Crystal, Symmetry, Functional, Electron density-of-states effective mass [m₀], N_c at 300 K [cm^-3], Energy separation to the next conduction band of the same spin [eV], Hole effective mass m_h* [m₀], Hole density-of-states effective mass [m₀], Valence band effective density of states N_v at 300 K [cm^-3]
rhombohedral RuBa3LiO6, No. 167, DFT-r2SCAN, 16, 1.6e+21, 0.00, 16, 18, 1.9e+21